DFT results

Task: estimate the r2SCAN meta-GGA result for Ir3Ti3Ge2Si [P-62m] (remark: doubtful: the average over energy may be far from the value at the Fermi level itself, and can even change the other way).
Answer: density of states within about 0.2 eV of the Fermi level 0.670 states/eV per atom